Calculated properties

Calculations on Mo at an interstitial site (Moᵢ) in cubic ordered Ga₀.₇₅Al₀.₂₅P (space group P4̄3m) (ordered phase of the alloy) with DD-RSH-CAM (remark: a lower state may be missing; a further charge may be stable; this method missed its lab check) yield a lowest stable charge of 0.00 e.